Task: estimate the r2SCAN with a full core hole result for an O atom (of a hydroxyl; neighbours Ga at 1.87 Å (which has 4 O), Ga at 2.26 Å (5 O), In at 2.32 Å (6 O); H at 0.993 Å; 0.99 Å from the defect) at interstitial H (charge +1; as a hydroxyl; nearest metals Zn at 2.3 Å, Zn at 2.4 Å, Ga at 2.4 Å, Ga at 2.5 Å and In at 3.0 Å) in amorphous oxide with a metal composition of In:Ga:Zn = 2:3:1 (remark: such values missed their lab check; a learned potential made the glass).
Answer: O K-edge onset energy relative to that of the same atom in the defect-free cell 1.78 eV and O K-edge XAS spectral centroid relative to that of the same atom in the absence of the defect 1.10 eV

Q: What does DD-PBE0 on HSE06 geometries give for a Ca$_\text{Al}$-Hf$_\text{Al}$ pair in wurtzite AlN (charge +1, spin 1/2, about C1 symmetry, nucleus: Ca with 5 N at 2.16 to 2.76 Å, part of the defect, 2.19 Å from the atom with the most spin) (remark: the sign means little, as η is near 1)?
A: The quadrupole coupling constant e²qQ/h of ⁴³Ca is 2.98 MHz.

Task: estimate the rev-vdW-DF2 result for NH$_{3}$ adsorbed on a (211) iridium surface already carrying 1.6 ethylcyclopentadienyl ligands per square nanometer (1.82 nm² cell).
Answer: d(N_ads–Ir_surf), shortest 2.15 angstrom and max. N-H bond length (adsorbate) 1.03 angstrom

Q: What does r2SCAN+rVV10//rev-vdW-DF2 give for the reaction N2H4* → 2 NH2* on Ru(10-15) precovered with 0.6 cymene per nm² (1.69 nm² cell, cymene: p-cymene) (remark: the same calculation in rev-vdW-DF2 missed its lab check on clean surfaces' barriers; the search may have missed a lower arrangement of the layer)?
A: The forward activation barrier from the adsorbed reactant is 0.57 eV and the reverse barrier height, E$_{b}$,rev, from products at infinite separation on the surface is 3.24 eV.

Task: estimate the ωB97M-V/SMD//B3LYP-D4 result for the first intermediate in the aqueous cleavage of the Ge-O bond of Ge(OH)3-OSiH3 (a cluster model of SiGe's oxide) by acid hydrolysis with H3O⁺ (6 further explicit waters, etchant at 1 mol/L, associative path; at this point: adduct).
Answer: Ge–O(leaving group) Wiberg bond index 0.62, charge of the central Ge in Knizia's intrinsic atomic orbital scheme 1.74 e and IAO partial charge of the leaving oxygen atom -0.98 e

Q: What does hybrid DFT (HSE06) give for an Au$_\text{Mo}$ center in rhombohedral MoS$_{2}$ (remark: a charge may not be stable)?
A: The q$_{max}$ (stable charge states) is 1 e and the lowest stable charge state is -2 e.

Q: What does DFT (r2SCAN) give for antipolar orthorhombic (Pbca) ZrO2 (clamped to the polar phase's (011) plane at -3% biaxial strain, in its own lowest orientation) (remark: not checked against measurements)?
A: The ΔE relative to the polar Pca2_1 film is -15.7 meV per formula unit.

Task: estimate the r2SCAN+rVV10 result for a polar o-phase (Pca21) HfO$_{2}$ (100) film with 6 layers of metal ions and vacuum on both sides (polar axis c, with 2 HF taken up on each face per 25 Å² cell) (remark: not checked against measurements; the bare film is only metastable; sensitive to the arrangement of H).
Answer: ionization energy shift with respect to the bare film (referenced to the bulk band edge, average of both faces) -0.45 eV

Q: What does DFT (r2SCAN) give for a Be$_\text{In}$-v$_\text{P}$ pair in zincblende InP (charge +2, atom: Be with 3 P at 2.14 Å, part of the defect)?
A: The net Bader charge on Be in the ground state is 1.57 e.

Q: What does detailed balance with unit sticking on r2SCAN+rVV10//rev-vdW-DF2 give for adsorbed CH$_{3}$CH(CH$_{3}$)NCHCH$_{3}$ on Co/Si-terminated CoSi$_{2}$(110) (remark: the same calculation in rev-vdW-DF2 missed its lab check on binding energies)?
A: The log10 of the thermal desorption rate constant k$_{des}$ in s⁻¹ at 200 °C is -0.6, the log10 of the thermal desorption rate constant k$_{des}$ in s⁻¹ at 300 °C is 2.7 and the log10 of the thermal desorption rate constant k$_{des}$ in s⁻¹ at 400 °C is 5.1.

Q: What does DFT (r2SCAN) give for Cr on Si's site in Mo3Si (space group Pm-3n) (remark: not checked against measurements)?
A: The Cr impurity formation energy, referenced to bulk Cr and bulk Si is 2.08 eV.

Task: estimate the ωB97M-V/SMD//B3LYP-D4 result for the wet-etch step in which HCl in water breaks the Sc-O bond of the Sc$_{2}$O$_{3}$ cluster model Sc(OH)F(H$_{2}$O)-OSc(OH)$_{2}$(H$_{2}$O) (3 further explicit waters, etchant at 1 mol/L, its parts already together, a path on which the metal first binds the new group) (remark: this method missed its lab check; includes the metal's uptake of water; the metal may hold too few waters; forms with a further bridge, which can be much lower, were left out).
Answer: ΔG of TS1 for Sc-Cl bond formation at 25 °C with respect to the separate reactants -111.8 kJ mol⁻¹, Gibbs energy with respect to the infinitely separated reactants of the intermediate with the bond intact and a new group other than water coordinated to the metal at 25 °C -147.7 kJ mol⁻¹ and G(TS2) − G(separated reactants) for the Sc–O bond-breaking step at 25 °C -91.7 kJ mol⁻¹

Q: What does r2SCAN+rVV10//rev-vdW-DF2 give for the reaction MoH2Cp2* → MoH2(cyclo[CCHCHCHCH])(Cp)* + H* on Mo(321) precovered with 1.8 (Cp) per nm² (1.67 nm² cell) (remark: the same calculation in rev-vdW-DF2 missed its lab check on clean surfaces' barriers; an adsorbate's ring lies on the surface, and has nearly left its metal; an adsorbed state may be short-lived; it may split as it lands)?
A: The forward activation barrier from the adsorbed reactant is 0.54 eV.

Task: estimate the HSE06 + one-dimensional multiphonon theory result for a Sb$_\text{Hf}$ center in HfZrO$_{4}$ (space group Pc) (net spin 1 μB at charge -2 and 0 μB at charge -3, in a metastable form at charge -3) (remark: one charge is never the lowest (negative U); the same atoms are lower as another defect; such values missed their lab check badly, and real capture can be far faster).
Answer: electron trapping cross-section at room temperature, direct multiphonon mechanism, trap charge -2 before capture 3.7e-20 cm², electron trapping cross-section at 150 K, direct multiphonon mechanism, trap charge -2 before capture 1.2e-22 cm², electron trapping cross-section at 450 K, direct multiphonon mechanism, trap charge -2 before capture 4e-19 cm², direct multiphonon electron capture coefficient at room temperature for the defect in charge state -2 3.2e-13 cm³/s and activation energy of the electron capture cross-section near 300 K, charge state -2 0.17 eV

Task: estimate the transition-state theory on r2SCAN+rVV10 result for the reaction Te-O + NH3 → Te-NH2 + H-O of one molecule with one Te-O bond in TeO$_{2}$ glass (at one 1.99 Å bond picked as typical, with the attacked Te bonded to 4 O, and the leaving O to 2 Te at an angle of 126° to the bond) (remark: not checked against measurements; a learned potential made the glass; a higher saddle may lie on the way; no tunnelling or back reaction).
Answer: base-10 logarithm of the ZPE-inclusive rate prefactor in s⁻¹ at 900 °C 13.0

Q: What does RPBE//r2SCAN+rVV10 give for the reaction H(g) → H(surface) on initially unpassivated niobium (110) surface with hydrogen adsorbed to an areal density of 19.6 atoms/nm² (0.92 nm² cell) (remark: r2SCAN+rVV10 missed its lab check)?
A: The cumulative average reaction energy up to this coverage, starting from zero is -2.92 eV.

Task: estimate the r2SCAN+rVV10 result for a gain peak (mostly the antisymmetric C-H stretch of CH3 bonded to C) in the infrared difference spectrum (after less before, reacting groups only, field normal to the surface, 20 cm-1 line width) of the step O-H* + (O)2Hf(NEtMe)2* → (O)3Hf(NEtMe)* + HNEtMe (earlier: Hf(NEtMe)4 binds at O-H and loses NEtMe as HNEtMe, then the grafted group loses NEtMe as HNEtMe to another O-H) on amorphous SiO$_{2}$ with 4.1 OH/nm² (1.5 nm² cell) (remark: not checked against measurements; one small patch, and a learned potential made the glass; the product may have lower forms).
Answer: per-cell gain in infrared absorption intensity, given as that of one equally tall line 14 km/mol

Task: estimate the r2SCAN on r2SCAN+rVV10 geometries result for 2H-WS2 (P63/mmc) with N on 1% of the S sites (3.7×10²⁰ cm⁻³) (bulk layered crystal, periodic array of neutral dopants, at the undoped r2SCAN+rVV10 lattice, no spin-orbit coupling) (remark: not checked against measurements).
Answer: rigid-band E$_{V}$ − E$_{F}$ of the undoped host at the same hole density 0.268 eV and rigid-band DOS at E$_{F}$ of the host at the same p-type carrier concentration 2.1e+21 per eV per cm³

Task: estimate the HSE06 on r2SCAN geometries result for an In atom (bonded to 5 O; 2.86 Å from the defect) at interstitial H (charge +1; as a hydroxyl; nearest metals Zn at 2.2 Å, In at 2.4 Å, In at 2.6 Å, Ga at 2.6 Å and In at 2.9 Å) in amorphous oxide with a metal composition of In:Ga:Zn = 3:1:1 (remark: such values missed their lab check, which had only other elements; a learned potential made the glass).
Answer: QCC C_Q for In-115 166 MHz

Task: estimate the hybrid DFT (HSE06) result for an Ag$_\text{Zn}$-Sn$_\text{Zn}$ pair in B4 ZnO (charge +2, spin 1/2, about C1 symmetry, nucleus: O with 2 Zn at 1.95 to 1.99 Å, 1 Ag at 2.08 Å and 1 Sn at 2.15 Å, 2.08 Å from the atom with the most spin).
Answer: principal component of A(¹⁷O) with the smallest absolute value 0.07 MHz, intermediate-magnitude principal value of the ¹⁷O hyperfine tensor -0.63 MHz, ¹⁷O principal hyperfine coupling constant (largest in magnitude) -43.4 MHz and core contribution to the ¹⁷O Fermi contact term 11.9 MHz

Q: What does DD-RSH-CAM give for a Cu$_\text{Pb}$ center in B1 PbSe?
A: The closest copper–selenium distance, charge state -1 is 2.46 angstrom and the off-centre displacement of the Cu atom at charge -1 is 1.23 angstrom.

Q: What does PW6B95-D3(BJ)//ωB97X-D3(BJ) give for the gas-phase reaction MoCp2 + Si(NH2)(OSiH3)3 → MoH(NHSi(OSiH3)3)Cp2 (second reactant: a molecular model of an amino group on oxide; surface modeled: silicon oxynitride) (remark: not checked against measurements)?
A: The ΔH‡(298 K) relative to separated reactants on the singlet surface is 19.4 kJ mol⁻¹.

Q: What does r2SCAN+rVV10 give for the band of the torsion of OH bonded to Si (the higher in wavenumber of 2 such; one mode per cell) at the reacting site after the step O-H* + MoO2Cl2 → O-MoO2Cl* + HCl on Si(111) with each topmost Si atom capped by a single OH group (1.2 nm² cell) (remark: an idealized termination; the product may have lower forms)?
A: The harmonic frequency is 496 cm^-1 and the harmonic wavenumber with deuterium substituted for hydrogen is 366 cm^-1.

Q: What does r2SCAN+rVV10 on rev-vdW-DF2 geometries give for an ordered monolayer of the thiol C10H5F17S (R-SH → RS* + ½ H2, R = 1H,1H,2H,2H-perfluorodecyl) on bare Ti(0001) (3.37 molecules per nm², 1 per cell) (remark: this kind of calculation missed its lab check; r2SCAN+rVV10's magnetism here may be an artefact; such changes were mostly too negative; without spin, though the layer may be magnetic)?
A: The work function difference (coated minus uncoated) is -1.73 eV.

Q: What does r2SCAN with HSE06 band edges give for a Zn$_\text{i}$ center in zircon (ZrSiO$_{4}$) (in the growth that favours it most, with chemical potentials relative to the elements of 0 eV for Zn) (remark: a lower state may be missing; not checked against measurements)?
A: The formation energy at the VBM for charge state +2 is -4.19 eV, the formation energy at the VBM for charge state +1 is 0.91 eV, the formation energy at the VBM for charge state 0 is 6.03 eV and the formation energy with the Fermi level at midgap is 2.26 eV.

Task: estimate the HSE06 on r2SCAN+rVV10 geometries result for RP Sr$_{5}$Ti$_{4}$O$_{13}$ with 2 Al substituted for Ti and 1 O vacancy in a 2-formula-unit cell (lowest arrangement found, stress-free, space group C2) (remark: not checked against measurements).
Answer: theoretical band gap E$_{g}$ 2.94 eV

Task: estimate the HSE06 on r2SCAN geometries result for an In atom (with a share of the trapped electrons; neighbours O at 2.17, 2.20, 2.25 and 2.36 Å; nearest metal Ga at 2.66 Å; 4.73 Å from the defect) at an O vacancy holding one H (charge -1; as H on metal; the missing O was bonded to 1 In, 1 Ga and 1 Zn; nearest metals Zn at 1.5 Å, In at 2.1 Å, Ga at 2.5 Å, Zn at 3.3 Å and Zn at 3.4 Å) in amorphous oxide with a metal composition of In:Ga:Zn = 5:1:3 (remark: such values missed their lab check, which had only other elements; a learned potential made the glass; it may ionize in a larger cell; metals trap two of the electrons, and in HSE06 such forms are almost never as stable as charge +1; the sign means little, as η is near 1).
Answer: QCC C_Q for In-115 -314 MHz and asymmetry η$_{Q}$ of the quadrupole coupling tensor 0.90

Task: estimate the hybrid DFT (HSE06) result for an Ag$_\text{Si}$ center in zincblende SiGe (space group F$\bar{4}$3m) (an ordered alloy, charge -2, spin 1/2, about C1 symmetry, nucleus: Ge with 3 Si at 2.36 to 2.40 Å and 1 Ag at 2.46 Å, 3.93 Å from the atom with the most spin).
Answer: spin-up minus spin-down electron count in the atom's Voronoi cell 0.093 electrons, s-orbital spin population in the atom's PAW sphere 0.010 electrons, l = 1 component of the spin population in the atom's PAW sphere 0.045 electrons and d contribution to the site's PAW-sphere spin magnetisation 0.001 electrons

Q: What does a mean-field microkinetic model on r2SCAN+rVV10//rev-vdW-DF2 (worse than guessing on published processes) give for thermal ALD of NiSi2 on Si-terminated NiSi2(111) from Ni(Me-amd)2, then SiCl4, then H2 (doses: 10 Pa for 2 s then 100 Pa for 10 s then 100 Pa for 10 s, with 5 s purges, Me-amd: N,N'-dimethylacetamidinate) (remark: this model missed its lab check; growth from the precursor alone may be false; the precursor already loosens a ligand as it lands; the model has no sink for the precursor's carbon, so any that stays limits growth; saturation is unsure, as dense layers rebuild the surface; no growth of NiSi2, with solid Si3N4 favoured; that may be false, as this functional puts deposition too far uphill)?
A: The net growth per cycle (GPC) of Ni at 200 °C is 0.010 atoms/nm² and the net growth per cycle (GPC) of Si at 200 °C is 0.0051 atoms/nm².

Task: estimate the r2SCAN-D4/SMD//B3LYP-D4 result for Ga–N bond cleavage in Ga(NH$_{2}$)$_{2}$(NH$_{3}$)-NHGa(NH$_{2}$)$_{2}$(NH$_{3}$) (a cluster model of GaN) by F⁻ in aqueous solution (3 further explicit waters, etchant at 1 mol/L, a path on which the metal first binds the new group) (remark: this method missed its lab check; includes the metal's uptake of water; the metal may hold too few waters; forms with a further bridge, which can be much lower, were left out).
Answer: Gibbs free energy of the reactant complex relative to the separated reactants at 25 °C -51.7 kJ mol⁻¹, ΔG of TS1 for Ga-F bond formation at 25 °C with respect to the separate reactants -6.7 kJ mol⁻¹, Gibbs energy with respect to the infinitely separated reactants of the intermediate with the bond intact and a new group other than water coordinated to the metal at 25 °C -24.9 kJ mol⁻¹, G(TS2) − G(separated reactants) for the Ga–N bond-breaking step at 25 °C 1.1 kJ mol⁻¹ and Gibbs free energy change from the separated reactants to the product complex at 25 °C -30.1 kJ mol⁻¹

Q: What does r2SCAN+rVV10 give for a gain peak (mostly the N-H stretch of NH bonded to C and two W) in the infrared difference spectrum (after less before, reacting groups only, field normal to the surface, 20 cm-1 line width) of the step aniline → NHPh* + H* (aniline dissociates at a bond to H) on clean W(110) (1.1 nm² cell) (remark: such values missed their lab check in r2SCAN+rVV10; the product may have lower forms)?
A: The harmonic frequency is 3428 cm^-1.

Task: estimate the DFT (r2SCAN) result for Al substituting for Ru at the Σ7 (321)[$\bar{1}$11] symmetric tilt grain boundary in CsCl-type RuAl (substituting for Ru 2.2 Å from the boundary plane, one antisite atom per 1.00 nm²) (remark: not checked against measurements).
Answer: ΔE$_{seg}$ from a substitutional site in bulk RuAl (negative = attractive) -0.17 eV